ScCoSi [P4/nmm, No. 129]
functional: r²SCAN
formation energy: -0.77 eV/atom

Mg4RhAg [P4/mmm, No. 123]
functional: r²SCAN+SOC
remark: doubtful: it includes the strain energy of another functional's geometry
formation energy: -0.30 eV/atom

HfFeCoGa [F-43m, No. 216]
functional: PET-OMat-S (machine-learned potential)
formation energy: -0.39 eV/atom

NbTa2W3 [P4/mmm, No. 123]
functional: AM05
remark: doubtful: it includes the strain energy of another functional's geometry
formation energy: -0.08 eV/atom